| Compound | Space group | Case | Theory | Remark | Result |
|---|---|---|---|---|---|
| V2TaNbC4 | P2/m | - | PET-OMat-S (machine-learned potential) | - | formation enthalpy -0.49 eV/atom |
| Ba2AgP | R3m | - | PET-OMat-S (machine-learned potential) | - | polycrystalline shear modulus in the Voigt-Reuss-Hill approximation 12.20 GPa; Young's modulus (Voigt–Reuss–Hill average) 30.76 GPa; stiffness matrix element C11 40.39 GPa; stiffness matrix element C12 17.55 GPa; stiffness matrix element C13 9.82 GPa; stiffness matrix element C33 38.77 GPa |
| MoAs$_2$ (molybdenum diarsenide) | C2/m | ε = +4.5% along [001], all other strain components zero | DFT-r2SCAN | - | min. optical phonon freq. at Γ (imag. as negative) 127.5 1/cm |
| Hf2CS MAX phase | P63/mmc | - | DFT-PBEsol | - | resistivity ρ at 300 K 11.9 micro-ohm cm |
| L12 Pd3Au | Pm-3m | - | DFT-r2SCAN | - | density of states within about 0.2 eV of the Fermi energy 1.190 states/eV per atom; orientationally averaged unscreened plasma frequency 6.405 eV; orientationally averaged ρλ figure of merit 6.932 10⁻¹⁶ Ω m² |
| Rh$_5$Au$_4$ | I4/mmm | - | BEEF-vdW | - | volume 16.2 Å³/atom |
| KCaBr3 | Cmcm | -1.5% biaxial strain in the (001) plane | DD-r²SCANH | - | calculated E$_g$^dir 7.435 eV |
| HfV$_2$AlIn$_3$ | Fmm2 | - | DFT (LDA) | doubtful: it includes the strain energy of another functional's geometry | energy relative to the composition-weighted average of HfV$_2$In$_4$ and HfV$_2$Al$_4$ in their I4/mmm forms 13.99 meV/atom |